cubic ReO3, at 20 GPa by MACE-MPA-0 (machine-learned potential) (remark: without LO-TO splitting) → maximum zone-center phonon frequency (no LO-TO splitting) 860 cm⁻¹
ZnCu2Ge (Fm-3m) by PET-OMat-S (machine-learned potential) (remark: without LO-TO splitting) → maximum zone-center phonon frequency (no LO-TO splitting) 151 cm⁻¹